DFT results

Crystal  Symmetry  Case  Method  Remark  Result
Ga2Al2S2Te3Se  P1  -  PBEsol  -  harmonic mean of the directional hole effective masses 0.437 m_0; G_VRH 17.94 GPa; Hill-averaged Young's modulus 44.06 GPa; maximum phonon frequency at Γ (simulation cell) 460.0 cm-1; formation energy referenced to the Cc phases of GaAlSSe2 and GaAlSTe2 8.998 meV/atom; VRH Poisson's ratio 0.228
Bi2La7SbN2  I4/mmm, tetragonal  neutral lanthanum vacancy defect (site 3 of 3), 24-atom cell, chemical potentials of the pure elements  r2SCAN  -  formation energy 1.34 eV
cubic perovskite PbGeO3  -  -  vdW-DF3-opt2  -  VRH Poisson's ratio 0.238; longitudinal acoustic velocity (polycrystalline average) 5.758 km/s; transverse wave speed c_T in a polycrystalline solid 3.377 km/s; θ_D^el 492.9 K
SnW2S5Te  Cm, monoclinic  -  HISS  -  theoretical minimum direct energy gap 1.288 eV
ScBr3  -  2D slab  r2SCAN  -  valence band maximum below the vacuum level 7.66 eV
BiRh6Mg5  C2/m, monoclinic  neutral magnesium-on-rhodium antisite defect (8-fold site), supercell of 36 atoms  OFR2  -  density of states within about 0.4 eV of the Fermi energy 0.298 states/eV per atom
Mo4WNb2  R3m, rhombohedral  substitutional vanadium impurity at the molybdenum site (next to 4 Mo and 4 Nb), 1-in-16 replacement  r2SCAN  -  density of states within about 0.4 eV of the Fermi energy 0.517 states/eV per atom
La2ZrTiSi2  P-4m2  -  r2SCAN  -  theoretical electronic band gap 0.00 eV
Y2Ni4GeSb3  P-4m2  As substituting for Sb (4-fold site), 1 in 12  r2SCAN+SOC  -  density of states within about 0.4 eV of the Fermi energy 0.459 states/eV per atom
Zn3AgLa4  P4/mmm, tetragonal  substitutional magnesium impurity at the silver site, 1-in-4 replacement  r2SCAN  -  length of lattice vector a 3.784 angstrom; c lattice constant 15.00 angstrom; avg. dopant–NN distance (8 neighbors) 3.434 angstrom; relative change in volume per atom 0.170 %
ScTi2Al4  I4/mmm  -  r2SCAN  -  density of states within about 0.4 eV of the Fermi energy 0.823 states/eV per atom
AlFe2Mo (110) surface  Fm-3m, cubic  film thickness 8.2 Å  PET-OMat-S (machine-learned potential)  not the ground state  E_surf 2.21 J/m^2